Calculated properties

At the HSE06 ΔSCF on r²SCAN+rVV10 geometries level, a C atom (in C7H10HfN; bonded to 3 H and N) of the adsorbed product of the step O-Hf(C5H5)(NMe2)2* → O-Hf(C5H5)(NMeCH2)* + HNMe2 (earlier: HfCp(NMe2)3 binds at O-H and loses NMe2 as HNMe2) on α-cristobalite SiO2 (101) with silanol number α_OH = 4.9 nm⁻² (single silanols) (adsorbate coverage of 0.61 per nm²) (remark: its lab check passed, but had no case like this; the product may have lower forms) shows a core-level C 1s binding energy (from the vacuum level of the adsorbate-free surface, calibrated to one measured line) of 290.43 eV. At the PBE0-D3(BJ)//ωB97X-D3(BJ) level, gaseous IrMeF (name: fluoro(methyl)iridium) (remark: not checked against measurements; includes a large, rough spin-orbit shift; a ground state's spin is unsure) shows an adiabatic electron affinity (the anion is rearranged) of 2.13 eV. At the PBEsol ΔSCF on r²SCAN+rVV10 geometries level, a surface Al atom (bonded to 3 O, and to F of the adsorbate; 0.5 Å above the adsorbate-free surface's top heavy atom; one of 2 alike) beside reacted WF6 (split into F4W (on Al and O) and 2 × F (on Al)) on pristine (0001) facet of α-phase Al2O3 (adsorbate coverage of 0.73 per nm²) (remark: its lab check passed, but had no case like this; other products may be lower) shows a core-level Al 2p3/2 binding-energy shift (relative to the substrate's own line) of -0.11 eV. At the TASK on r²SCAN geometries level, Al-doped 3C-SiC (F-43m) with 6.25% of the C sites substituted (3.0×10²¹ cm⁻³) (periodic charge-neutral doping, pristine r2SCAN lattice constants, SOC not included) (remark: not checked against measurements; its carriers are neither clearly free nor bound; the valence band edge is ill-defined) shows a calculated mean energy of the lowest majority-spin impurity band in the gap (above the valence band edge) of 0.78 eV, a calculated bottom of the lowest majority-spin impurity band in the gap (above the valence band edge) of 0.57 eV, a calculated top of the lowest majority-spin impurity band in the gap (above the valence band edge) of 1.50 eV, a filling of the lowest majority-spin impurity band in the gap of 100 %, a share on Al of the lowest majority-spin impurity band in the gap of 21 % and a share on Al's neighbors of the lowest majority-spin impurity band in the gap of 33 %. At the scalar-relativistic r²SCAN level, the Ar + Bi system (two neutral atoms in free space) (for the lowest state found, signed by the polarity of the bismuth end) shows a dipole moment (2.2 Å apart) of -2.73 D, a dipole moment (2.4 Å apart) of -2.19 D, a dipole moment (2.6 Å apart) of -1.86 D, a dipole moment (2.8 Å apart) of -1.35 D, a dipole moment (3 Å apart) of -0.96 D and a dipole moment (3.25 Å apart) of -0.61 D. At the rev-vdW-DF2 level, an ordered monolayer of the phosphonic acid C11H25O4P (R-PO(OH)2 → RPO3H* + ½ H2, R = 11-hydroxyundecyl) on Co(0001) (clean surface) (surface density 3.17 molecules per nm², 1 in each cell) (remark: not checked against measurements; uncertain by about 0.2 μB) shows a change in the ferromagnetic slab's spin moment on coating of 0.1 μB per molecule. At the rev-vdW-DF2 level, the reaction RuH2* + H* → RuH* + H2* on Ru(0001) shows a Ru-H distance in the transition state (breaking bond) of 2.96 Å, a H-H distance in the transition state (forming bond) of 1.17 Å, a magnitude of the transition state's imaginary frequency (rigid slab) of 765 cm-1, a net Bader charge on the adsorbate in the transition state of -0.23 e and a zero-point correction to the forward barrier of -0.06 eV. At the rev-vdW-DF2//r²SCAN+rVV10 level, the etch step *Mo + *F → MoF(g) (the Mo is an adatom, and takes F from the terrace) on Mo(110) with 0.9 F/nm² on the terrace (A = 1.12 nm² per surface cell) (remark: not checked against measurements; the open-shell product is less sure) shows a reaction energy (to the separated products) of 5.55 eV, a desorption energy of the gaseous product of 5.42 eV and a desorption energy of the gaseous product (from its lowest adsorbed form found) of 5.72 eV. According to harmonic transition-state theory on optB88-vdW//rev-vdW-DF2, the reaction Ni(acac)2* → Ni(acac)* + acac* on Al/Ni-terminated NiAl(110) (acac: acetylacetonate) (remark: the same calculation in rev-vdW-DF2 missed its lab check on barriers; no saddle was found on the path) has a log10 of the forward rate constant in s⁻¹ (200 °C) of 11.0, a log10 of the forward rate constant in s⁻¹ (300 °C) of 11.5, a log10 of the forward rate constant in s⁻¹ (400 °C) of 11.9, a log10 of the backward rate constant in s⁻¹ (300 °C, per site at unit coverages) of 5.5 and a log10 of the reaction probability per collision from the gas (300 °C) of 0.0. At the PBEsol + defect scattering theory level, off-center Ti_Co in cubic CoSi2 in Fm-3m, #225 (remark: not checked against measurements) shows a residual resistivity in the dilute limit of 17.3 μΩ cm per at.%. At the r²SCAN with semicore states level, an In atom (bonded to 6 O at 2.07 to 2.58 Å) in a-InZnO (In:Zn = 5:1) (undefected host, quenched structure no. 2) (remark: such values missed their lab check, which had only other elements; a learned potential made the glass) shows a quadrupole coupling C_Q of ¹¹⁵In of 318 MHz. According to HISS, vacant O site near the boundary between non-crystalline SiO2 and non-crystalline InGaZnO4 (model 2) (interface 2, depth 0.5 Å into a-SiO2, CN(Si) = 1, CN(Zn) = 2) (remark: one site in one model; a metastable level in HSE06; includes a wider rearrangement of the stack; the same calculation in HSE06 missed its lab check) has a transition level above valence band of amorphous InGaZnO4 (+1/0) of 2.92 eV. At the HSE06-D3(BJ)//r²SCAN+rVV10 with a ωB97M-V cluster correction level, the reaction CH3* + H* → CH4(g) (recombinative desorption) at two bonded surface atoms (Si-CH3 and Si-H) on otherwise H-passivated Si(110) surface (lateral cell area of 1.25 nm²) (remark: not checked against measurements) shows a reaction energy (to the separated products) of 2.00 eV, a reaction energy (to the adsorbed products, before desorption) of 1.81 eV and a desorption energy of the gaseous product of 0.19 eV. According to RPBE, a single Ge adatom on bare TiN(100) (remark: the same calculation in r2SCAN+rVV10 missed its lab check on barriers; the program warned about an electronic state) has a hopping diffusion barrier in the easiest direction of 0.695 eV. According to ωB97X-D3(BJ), gaseous SbOCl (name: chlorooxoantimony) has a harmonic wavenumber (mode 1 of 3 in ascending order) of 205 cm-1, a harmonic wavenumber (mode 2 of 3 in ascending order) of 374 cm-1 and a harmonic wavenumber (mode 3 of 3 in ascending order) of 935 cm-1. At the r²SCAN level, an In atom (bonded to 6 O; 3.93 Å from the defect) at interstitial H (charge +1; as a hydroxyl; nearest metals Ga at 2.3 Å, Ga at 2.4 Å, In at 2.6 Å, Ga at 3.0 Å and Ga at 3.0 Å) in amorphous InGaZnO4 quenched at 3 K/ps (remark: not checked against measurements; a learned potential made the glass; without the cell's charged background, about 0.2 eV higher per unit of positive charge; with the core hole its sign may differ) shows an initial-state In 1s binding-energy shift (relative to its element's mean in the defect-free film) of 0.11 eV and an initial-state In 1s binding-energy shift (relative to the same atom without the defect) of 0.12 eV. At the r²SCAN level, an O vacancy holding two H (charge +1; as H2; the missing O was bonded to 1 In and 2 Ga; nearest metals Ga at 2.1 Å, In at 2.5 Å, Ga at 2.6 Å, Ga at 2.9 Å and Ga at 3.4 Å) in amorphous In-Ga-Zn oxide (In:Ga:Zn = 1:4:1) (remark: not checked against measurements; a learned potential made the glass; this form is never the stable one in HSE06) shows a standard deviation of the whole ESR pattern from In, Ga and H hyperfine splittings of 64.0 mT, a standard deviation of the whole ESR pattern from In, Ga and H hyperfine splittings (without the nucleus that adds most) of 27.6 mT and a participation ratio of the spin (as a share of a cell of about 170 atoms) of 0.043. At the PBE0-D3(BJ)/SMD//B3LYP-D4 level, the aqueous cleavage of the Si-O bond of SiF3-OSiH3 (a cluster model of SiO2) by water (helped by HF) (3 further explicit waters, etchant at 1 mol/L, associative path) (remark: this method missed its lab check; the change with temperature is unreliable) shows a log10 of the Eyring rate per bond in s⁻¹ (80 °C, 1 mol/L of etchant) of 4.5. According to r²SCAN ΔSCF on r²SCAN+rVV10 geometries, a surface Ru atom (bonded to 6 Al and 4 Ru, and to 2 Cl of the adsorbate; 0.1 Å above the adsorbate-free surface's top heavy atom) beside reacted PCl3 (split into P (on Al and Ru) and 3 × Cl (on Al and Ru)) on pristine RuAl(110) (adsorbate coverage of 1.00 per nm²) (remark: its lab check passed, but had no case like this; its calibration, in a metal, may not carry over; other products may be lower) has a core-level Ru 3d5/2 binding energy (from the Fermi level, calibrated to one measured line) of 278.75 eV. At the DLPNO-CCSD(T)/CBS//B3LYP-D4 plus ωB97M-V/SMD solvation level, Si–C scission (cluster: Si(OSiH3)3-CH3, model for: low-k OSG, etchant: aq. OH⁻) (extra explicit waters: 3, etchant: 1 M, mechanism: associative) (remark: this method missed its lab check) shows a Gibbs energy of the reactant complex relative to the separated reactants (25 °C) of 41.7 kJ/mol, a Gibbs energy of the first transition state relative to the separated reactants (Si-O forms, 25 °C) of 68.0 kJ/mol, a Gibbs energy of the intermediate relative to the separated reactants (adduct, 25 °C) of 25.6 kJ/mol, a Gibbs energy of the second transition state relative to the separated reactants (Si-C breaks and H transfer, 25 °C) of 139.7 kJ/mol and a Gibbs energy of the product complex relative to the separated reactants (25 °C) of -106.7 kJ/mol. According to DD-r²SCAN, Si on N's site in wurtzite AlN in P63mc (net spin 1 μB at charge 0 and 0 μB at charge -1) has a transition level above valence band (0/-1) of 3.48 eV and a transition level below conduction band (0/-1) of 3.17 eV. At the PBE0-D3(BJ)//ωB97X-D3(BJ) level, dissociative electron attachment to gas-phase TeH(NCO) forming NCO⁻ and TeH (remark: not checked against measurements) shows a thermochemical threshold energy at 0 K of -0.99 eV. According to transition-state theory on CCSD(T)//PBE0-D3(BJ), the gas-phase reaction SnF4 + H2S → SnF3(SH) + HF (remark: not checked against measurements; the barrier from the reactants' complex may be much higher) has a log10 of the rate per molecule in s⁻¹ under 100 Pa of the co-reactant (200 °C) of 0.6, a log10 of the rate per molecule in s⁻¹ under 100 Pa of the co-reactant (300 °C) of 1.1 and a log10 of the rate per molecule in s⁻¹ under 100 Pa of the co-reactant (400 °C) of 1.4. At the r²SCAN level, an O atom (bonded to 1 Ga and 2 Zn; 3.51 Å from the defect) at interstitial H (charge -1; as a hydroxyl; nearest metals Zn at 2.5 Å, Zn at 2.5 Å, Zn at 2.6 Å, Ga at 2.7 Å and In at 2.8 Å) in In-Ga-Zn oxide (amorphous, 1:1:2 metal atomic ratio) (remark: such values missed their lab check; a learned potential made the glass; metals trap two of the electrons, and in HSE06 such forms are almost never as stable as charge +1; includes a lasting rearrangement of the glass) shows a quadrupole coupling C_Q of ¹⁷O of 4.63 MHz and a field-gradient asymmetry η of 0.84. According to PBEsol, C-for-Si substitution at the Σ5 (310)[001] STGB of fluorite NiSi2 (1 solute atom per 0.92 nm²) (remark: not checked against measurements; the fracture surfaces are metastable; a lower, rearranged form isn't counted; the cut leaves faces that lie above the crystal's plain ones) has a Rice-Wang change in the work of separation per solute atom (negative if embrittling) (solute at its most stable site on either fracture surface) of -0.26 eV. At the PBEsol (partly with r²SCAN force constants) + T-matrix and Boltzmann transport level, a Si interstitial in zincblende InP in F-43m, #216 (q = +2, no scattering by free electrons or holes) (remark: the same calculation in r2SCAN missed its lab check on dopants that give free carriers; the defect's scattering is probably a little low) shows a lattice thermal conductivity at 300 K (1e17 defects/cm³) of 51.0 W/(m K), a lattice thermal conductivity at 300 K (1e18 defects/cm³) of 49.7 W/(m K), a lattice thermal conductivity at 300 K (1e19 defects/cm³) of 40.9 W/(m K), a lattice thermal conductivity at 300 K (1e20 defects/cm³) of 22.1 W/(m K) and a lattice thermal conductivity at 300 K (1e21 defects/cm³) of 11.4 W/(m K). At the r²SCAN+rVV10 level, TiO2:La (rutile, 2 La_Ti + 1 V_O in 8 f.u.) (film orientation: (110), biaxial strain: 0%, space group: P1, configuration: lowest in energy found) (remark: not checked against measurements; the rutile cell is partly reconstructed; for one orientation of the dopants) shows a strain energy relative to the stress-free cell of 0.0 meV per formula unit and a mean in-plane stress (positive if tensile) of 0.0 GPa. According to r²SCAN, cubic zinc-blende GaN with 8.33% of the cations substituted by Nd (stress-free, Ga44Nd4N48 SQS supercell, one configuration) (remark: not checked against measurements; sensitive to the k-mesh or electronic state) has an energy relative to the wurtzite phase of 21.4 meV per formula unit. According to harmonic transition-state theory on r²SCAN+rVV10//rev-vdW-DF2, the reaction Ti(CH3)(Cp)* → Ti(CH3)* + (Cp)* on Si-terminated TiSi(210) (axes b < c < a) (remark: the same calculation in rev-vdW-DF2 missed its lab check on barriers; the saddle has no imaginary mode on a rigid slab; DFT didn't follow the whole path) has a log10 of the forward rate constant in s⁻¹ (200 °C) of -6.6, a log10 of the forward rate constant in s⁻¹ (300 °C) of -3.2, a log10 of the forward rate constant in s⁻¹ (400 °C) of -0.8 and a log10 of the backward rate constant in s⁻¹ (300 °C, per site at unit coverages) of 10.2. According to r²SCAN+rVV10, polar Pca2₁ ZrO2 containing Sr on 3.12% of cation sites together with compensating O-site vacancies on 1.56% of O sites ((001) film, ε_xx = ε_yy = +1%, single SQS cell (Zr31SrO63)) has a mean Bader charge of Sr of 1.59 e, a mean Bader charge of Zr of 2.69 e and a mean Bader charge of O of -1.35 e. According to rev-vdW-DF2//r²SCAN+rVV10, the reaction Hf(NEtMe)4 → HfC12H32N4(H)* (in which the surface's O-H bond parts, with what it took from the surface in brackets; Hf(NEtMe)4 = tetrakis(ethylmethylamido)hafnium) at a full inhibitor layer of bis(dimethylamino)dimethylsilane (bound by SiMe2(NMe2)2 + H* → SiC4H12N* + C2H7N; 1.7 per nm²) on a-HfO2 slab with 6.7 surface OH per nm² (slab cell with a surface area of 1.19 nm²) (remark: not checked against measurements; one patch of a glass that a learned potential made) has a transition-state energy (relative to the separated reactants) of -0.22 eV, an activation barrier (from the adsorbed state) of 0.63 eV and a shift of the transition-state energy by the inhibitor (inhibited less uninhibited surface, each at its best site) of 1.01 eV. At the DLPNO-CCSD(T)/CBS//B3LYP-D4 plus ωB97M-V/SMD solvation level, the aqueous reaction Si(CH3)2(OH)-CH3 + H2O (Si–C cleavage, low-k organosilicate cluster model) (3 further explicit waters, in pure water, dissociative path) (remark: this method missed its lab check) shows a Gibbs energy of the reactant complex relative to the separated reactants (25 °C) of 18.2 kJ/mol, a Gibbs energy of the first transition state relative to the separated reactants (Si-C breaks and 3 H transfers, 25 °C) of 217.9 kJ/mol, a Gibbs energy of the intermediate relative to the separated reactants (with the bond broken and nothing in its place, 25 °C) of 118.0 kJ/mol and a Gibbs energy of the product complex relative to the separated reactants (25 °C) of -82.6 kJ/mol.